Calculated properties

AsRhF6 in R-3, No. 148; WC; volume 13.6 Å³ per atom
HfV2MoO6 in R3, No. 146; r²SCAN+D3(BJ) (remark: doubtful: the gap is so narrow that the bands may be inverted); hole mass (harmonic mean over directions) 4.465 m_e
FrInO2 in I-42d, No. 122, -2% uniaxial deformation along [100]; r²SCAN+D3(BJ)-ATM; calculated band gap 2.28 eV
Ni2Al in Fd-3m, No. 227; GGA-PBEsol; lowest optical phonon at the zone centre (negative if imaginary) -70.52 cm⁻¹
anatase TiO2 in I41/amd; r²SCAN; lattice constant a 3.786 Å; lattice constant c 9.591 Å; density 3.858 g/cm³; mean distance to the nearest neighbour 1.937 Å; shortest distance from O to its first shell of neighbours 1.937 Å; longest distance from O to its first shell of neighbours 1.989 Å; vs expt.: a = 3.784, c = 9.507 Å (anatase), density 3.9 g/cm³ (anatase, theoretical density)
Cu5AgO2 in Cm, No. 8; GGA-PBEsol; calculated band gap 0.00 eV
CsBiS2 in R3m; SCAN; hole mass (harmonic mean over directions) 1.603 m_e
Sc2PdAuAg2 in Amm2, No. 38; GGA-PBEsol; volume 17.5 Å³ per atom